## gas-phase dissociation AlMe(SMe)⁺ → Al(SMe) + CH3⁺
ωB97M-V//ωB97X-D3(BJ) results
remark: not checked against measurements
fragmentation energy at 0 K: 4.97 eV